Calculated properties

orthorhombic In2GaSbAs2 (Imm2, #44)
functional: GGA-PBEsol
density: 5.589 g/cm³
mean distance to the nearest neighbour: 2.550 Å
lattice constant a: 4.312 Å
lattice constant b: 12.87 Å
lattice constant c: 6.114 Å
mean distance from the Sb site to its 4 nearest neighbours: 2.728 Å

cubic RbO4I (F-43m, #216)
functional: GGA-PBE
calculated band gap: 2.36 eV

orthorhombic Fe2Co3Ni3 (Pmmm, #47), under biaxial strain of +3% in the (001) plane
functional: MEAM (force field)
energy relative to the unstrained cell: 16.11 meV/atom
mean in-plane stress, positive in tension: 7.171 GPa

triclinic ordered In0.5Al0.5As0.75P0.25 (P1, #1)
functional: HSEsol
calculated band gap: 1.63 eV